First-principles data

With r²SCAN, we obtain for CaMg(TeO3)2 (C2/c) a highest polar longitudinal frequency of 863 cm-1.

Calculations on erythrosiderite (K2FeCl5·H2O) with r2SCAN+U and HSE06 yield a highest polar longitudinal frequency of 3524 cm-1.

Calculations on CuAlGeTe4 (I-4) with r2SCAN and r2SCAN+rVV10 yield a highest polar longitudinal frequency of 325 cm-1.

Calculations on Pb3Zr2TiO9 (Cm) with r²SCAN yield a highest polar longitudinal frequency of 735 cm-1.

With r2SCAN+U and HSE06, we obtain for MnCrF5 (C2/c) a highest polar longitudinal frequency of 707 cm-1.

With r²SCAN, we obtain for AgPtF5 (C2/c) a highest polar longitudinal frequency of 601 cm-1.

Calculations on Ca4MnF10 (R-3m) with r2SCAN+U and HSE06 yield a highest polar longitudinal frequency of 480 cm-1.

With r²SCAN, we obtain for AgGaS2 (Pna21) a highest polar longitudinal frequency of 392 cm-1.

With r²SCAN, we obtain for La2N2S (C2/c) a highest polar longitudinal frequency of 540 cm-1.

With r2SCAN and r2SCAN+rVV10, we obtain for BaLaCuSe2S (Cmcm) a highest polar longitudinal frequency of 306 cm-1.

With r²SCAN, we obtain for LaIn3S6 (P21/m) a highest polar longitudinal frequency of 333 cm-1.

Calculations on perovskite TmVO3 with r2SCAN+U and HSE06 yield a highest polar longitudinal frequency of 750 cm-1.

With r2SCAN and r2SCAN+rVV10, we obtain for KIn(C2O4)2·4H2O (I41/a) a highest polar longitudinal frequency of 3671 cm-1.

With r²SCAN, we obtain for AgZnAlF6 (P-31c) a highest polar longitudinal frequency of 657 cm-1.

Calculations on CoMnP2O7 (P1) with r2SCAN+U and HSE06 yield a highest polar longitudinal frequency of 1219 cm-1.

With r²SCAN, we obtain for AgSi2BO6 (C2/c) a highest polar longitudinal frequency of 1228 cm-1.